Computed values

We ran PBEsol on monoclinic Au1 In1 S1 Se1 (space group Cm) and found that its elastic Debye temperature is 144.4 K.
We ran PBEsol on SrYAgSSe2 (space group Cmcm) and found that its elastic Debye temperature is 269.6 K.
When Ba2Sn2S3O3 (space group Fmmm) is calculated with SevenNet-l3i5 (machine-learned potential), the elastic Debye temperature is 343.0 K.
When orthorhombic Ni2 Si4 Ta1 Ti1 (space group Pmm2) is calculated with r2SCAN, the elastic Debye temperature is 465.2 K.
When tetragonal Ba1 O5 Pb1 Sr2 (space group P4̄2m) is calculated with MACE-MPA-0 (machine-learned potential), the elastic Debye temperature is 202.4 K.
When Li3Hg2In3S8 (space group P-4) is calculated with PBEsol, the elastic Debye temperature is 217.0 K.
When monoclinic Nb1 Ni2 Pt6 (space group C2/m) is calculated with PBEsol, the elastic Debye temperature is 322.4 K.
When triclinic Cd1 In1 Li1 Se1 Te2 (space group P1) is calculated with HSE06, the elastic Debye temperature is 174.9 K.
We ran PBEsol on Hf2Mo3Ge4 (space group P21/c) and found that its elastic Debye temperature is 365.2 K.
We ran PBEsol on Ba2BiNbO6 (space group C2/m) and found that its elastic Debye temperature is 330.5 K.
We ran MACE-MPA-0 (machine-learned potential) on tetragonal Ca6 O2 Si1 Sn1 (space group I4/mmm) and found that its elastic Debye temperature is 437.1 K.
When AcLaTl2Se4 (space group P2/m) is calculated with PBEsol, the elastic Debye temperature is 175.0 K.